crystal, symmetry, method, B_0 [GPa]
CdHg2Zn2Se5, I-4m2, PET-OMat-S (machine-learned potential), 47